Computed values

Crystal & Space group & System & Method & Result \\
\hline
PtO$_2$F & C222$_1$ & - & r2SCAN & average nearest-neighbor distance 1.662 angstrom; average distance from the Pt site to its 4 nearest neighbors 1.984 angstrom \\
ScAuZn$_2$ & I4/mmm & at the lattice parameters of ScIrZn$_2$ & r2SCAN & average nearest-neighbor distance 2.776 angstrom; average distance from the Au site to its 12 nearest neighbors 2.776 angstrom \\